First-principles data

With rigid-ion Morse (force field), we obtain for BaSr2Ge3O9 [P4/mmm] (+3% biaxial strain in the (110) plane) a total energy per atom referenced to zero strain of 25.05 meV/atom and an average in-plane stress (tensile positive) of 11.10 GPa.
With GGA-PBEsol, we obtain for monoclinic Ga8ScCa [C2/m] (strained +1.5% in shear between [001] and [010]) a total energy per atom referenced to zero strain of 0.286 meV/atom and a shear stress of 0.322 GPa.
With r²SCAN, we obtain for trigonal AlSc2N3 [P-3m1] (under uniaxial strain of +1.6% in the [0001] direction) a total energy per atom referenced to zero strain of 3.684 meV/atom and a σ_uniaxial (tensile > 0) of 7.597 GPa.
With PBE+D3(BJ), we obtain for trigonal MoSTe [P-3m1] ((0001) in-plane biaxial strain of +3%) a total energy per atom referenced to zero strain of 22.09 meV/atom and an average in-plane stress (tensile positive) of 5.426 GPa.
With SevenNet-0 (machine-learned potential), we obtain for FeB-type NiY [Pnma] (strained +1.12% in shear between [010] and [001]) a total energy per atom referenced to zero strain of 0.130 meV/atom and a shear stress of 0.183 GPa.
Calculations on orthorhombic CdMg3F8 [Cmmm] (under uniaxial strain of +3% in the [100] direction) with GGA-PBEsol yield a total energy per atom referenced to zero strain of 4.817 meV/atom and a σ_uniaxial (tensile > 0) of 4.281 GPa.
With PBE+D3(BJ), we obtain for CuC5N3H4S [P21] (-0.5% biaxial strain in the (001) plane) a total energy per atom referenced to zero strain of 0.095 meV/atom and an average in-plane stress (tensile positive) of -0.161 GPa.
With PET-MAD-S 1.6 (machine-learned potential), we obtain for rhombohedral In2Sc2YN5 [R3m] ((0001) in-plane biaxial strain of -1%) a total energy per atom referenced to zero strain of 3.318 meV/atom and an average in-plane stress (tensile positive) of -4.338 GPa.
Calculations on MnZnS2 [Cm] (+0.75% biaxial strain in the (001) plane) with PET-OMat-S (machine-learned potential) yield a total energy per atom referenced to zero strain of 0.886 meV/atom and an average in-plane stress (tensile positive) of 0.870 GPa.
With GGA-PBEsol, we obtain for cubic PbAu2 [Fd-3m] ((110) in-plane biaxial strain of +2.4%) (remark: doubtful) a total energy per atom referenced to zero strain of 9.375 meV/atom.
With GGA-PBEsol, we obtain for tetragonal V4SrNa2O12 [P4/nbm] (under uniaxial strain of +1.5% in the [110] direction) a total energy per atom referenced to zero strain of 0.545 meV/atom and a σ_uniaxial (tensile > 0) of 0.859 GPa.
Calculations on NiAs2 [Fm-3m] (+0.5% uniaxial strain along [110]) with MACE-MPA-0 (machine-learned potential) yield a total energy per atom referenced to zero strain of 0.060 meV/atom and a σ_uniaxial (tensile > 0) of 0.233 GPa.
Calculations on cubic Rh3GdB [Pm-3m] (uniaxial [001] strain of -3.6%, laterally clamped) with MACE-MPA-0 (machine-learned potential) yield a total energy per atom referenced to zero strain of 19.46 meV/atom and a σ_uniaxial (tensile > 0) of -12.14 GPa.
With GFN1-xTB (tight binding), we obtain for monoclinic Ni3IrSi4 [Pm] ((100) in-plane biaxial strain of +2%) (remark: doubtful: it relaxed to a cell whose proportions differ from the given one's by over 8%) a total energy per atom referenced to zero strain of 4.756 meV/atom and an average in-plane stress (tensile positive) of 2.331 GPa.
Calculations on a sheet of HfSn2SSe5 (+1.5% biaxial strain in its plane) with MACE-MPA-0 (machine-learned potential) yield a total energy per atom referenced to zero strain of 4.206 meV/atom and a mean in-plane 2D stress (positive = tensile) of 1.014 N/m.
With GGA-PBEsol, we obtain for hexagonal ZnMg2O3 [P-6m2] (under uniaxial strain of +2.4% in the [1-100] direction) a total energy per atom referenced to zero strain of 1.832 meV/atom and a σ_uniaxial (tensile > 0) of 2.100 GPa.
With SevenNet-l3i5 (machine-learned potential), we obtain for hexagonal FeZr6Te2 [P-62m] (strained +1.5% in shear between [0001] and [11-20]) a total energy per atom referenced to zero strain of 0.660 meV/atom and a shear stress of 0.657 GPa.
With rigid-ion Morse (force field), we obtain for orthorhombic ZrO2 [Pca2_1] ((001) in-plane biaxial strain of +0.5%) a total energy per atom referenced to zero strain of 1.093 meV/atom and an average in-plane stress (tensile positive) of 3.048 GPa.
With MACE-MPA-0+D3(BJ) (machine-learned potential), we obtain for monoclinic Ga3ScMg2O8 [Cm] ((001) in-plane biaxial strain of -1.5%) a total energy per atom referenced to zero strain of 3.186 meV/atom and an average in-plane stress (tensile positive) of -3.143 GPa.
Calculations on cubic Cd3ZnO4 [P-43m] ((111) in-plane biaxial strain of +0.5%) with GGA-PBE yield a total energy per atom referenced to zero strain of 0.296 meV/atom.
With PET-OMat-S (machine-learned potential), we obtain for hcp Ag ((0001) in-plane biaxial strain of -1%) a total energy per atom referenced to zero strain of 1.345 meV/atom and an average in-plane stress (tensile positive) of -1.337 GPa.
With GGA-PBEsol, we obtain for corundum-type Ti2O3 (under uniaxial strain of +1% in the [0001] direction) a total energy per atom referenced to zero strain of 0.730 meV/atom and a σ_uniaxial (tensile > 0) of 2.216 GPa.
Calculations on rhombohedral Mg4Cd3S4Se3 [R3m] ((11-20) in-plane biaxial strain of -1.2%) with PET-OMat-S (machine-learned potential) yield a total energy per atom referenced to zero strain of 1.823 meV/atom and an average in-plane stress (tensile positive) of -0.943 GPa.
With PET-OMAD-S (machine-learned potential), we obtain for BaPbTiSnO6 [F-43m] (+2.4% uniaxial strain along [001]) a total energy per atom referenced to zero strain of 4.893 meV/atom and a σ_uniaxial (tensile > 0) of 4.859 GPa.